Computed values

Compound, Symmetry, Case, Functional, Formation energy with the Fermi level at midgap [eV]
stannite SnBeCu2S4, -, "Be_Cu, growth conditions giving the lowest defect formation energy", r2SCAN with HSE06 band edges, 0.58
GeSeS, P21/c, "Se on S's site, in the growth that favours it most", r2SCAN+rVV10 with HSE06 band edges, 0.02